First-principles data

crystal, symmetry, system, theory, result
CsPbInCl₆, P312, (0001) in-plane biaxial strain of -0.75%, DSH, computed band gap E_g 6.4 eV
Hf₂S₂SeTe, Cm, under 4 GPa pressure, LDA, density of states N(E) averaged over approximately E_F ± 0.2 eV 0.109 states/eV per atom
Ge4Sb2S7, R-3m, -3% uniaxial strain along [1-100], rev-vdW-DF2, V/N 21 Å³ per atom
Ni₂AgCu₄, Imm2, -, r2SCAN, density of states N(E) averaged over approximately E_F ± 0.2 eV 0.535 states/eV per atom
C2H10N2S5, P21212, -, r2SCAN+D3(BJ), V/N 13 Å³ per atom
Au₂InBS₄, I4̄, -, optPBE-vdW, V/N 21 Å³ per atom
Ta₆Bi₂P, P6̄2m, -, r2SCAN, power reflection coefficient at 589 nm 62.97 %; refractive index at 589 nm 3.203; absorption index k at 589 nm 4.115; refractive index at 193 nm 1.804; absorption index k at 193 nm 2.371
thulium oxyselenide, P3̄m1, at the lattice parameters of Tm₂O₂S, PBEsol+SOC, magnetic moment per atom 0.7 μ_B/atom